First-principles data

| compound | symmetry | case | theory | remark | result | experiment |
|---|---|---|---|---|---|---|
| Mg2SiO4 | P-3m1 | - | HSE06+BSE | - | electron–hole binding energy of the lowest direct excitonic state 0.750 eV; n(589 nm) with excitonic effects 1.718 | Mg2SiO4 (forsterite, Pnma): refractive index = 1.63 (at 589 nm, anisotropic crystal) |
| SnSi3 | Pmmn | -2.25% biaxial strain in the (010) plane, other dimensions held | B1WC | - | calculated lowest direct band-gap energy E$_{dir}$ 0.913 eV; energy difference ΔE with respect to the unstrained lattice 15.80 meV per atom; mean in-plane normal stress in the tension-positive convention -4.951 GPa | - |
| LaFe2Si | R-3m | - | hybrid DFT (HSE06) | doubtful; without LO-TO splitting | top zone-centre optical mode 355 1/cm | - |
| PdPt3Ni4Ge2Si2 | I4mm | - | DFT (PBEsol) | - | density of states within about 0.4 eV of the Fermi energy 0.202 states/eV per atom; VRH shear modulus G 65.55 GPa; Young's modulus (Voigt–Reuss–Hill average) 178.5 GPa; highest zone-center phonon frequency of the computed cell 433.4 1/cm; mixing energy relative to Pt$_{2}$Ni$_{2}$GeSi and Pd$_{2}$Ni$_{2}$GeSi in the P4mm structure -1.046 meV per atom; polycrystalline Poisson's ratio ν (Hill average) 0.362 | - |